{"formula": "pseudomorphic Si0.5Ge0.5 on Si(001)", "case": "Ge atom (bonded to 1 Si at 2.41 Å and 2 Ge at 2.46 to 2.53 Å; 2.0 Å from the defect's centre; 2.0 Å into the Si0.5Ge0.5 from the interface) at a Si vacancy (charge -1; spin moment 1 μB; 0.7 Å into the Si0.5Ge0.5 from the interface) in a stack", "xc": "HSE06 hybrid DFT", "remark": "one small model of the interface", "ground-state IAO charge of Ge [e]": -0.15}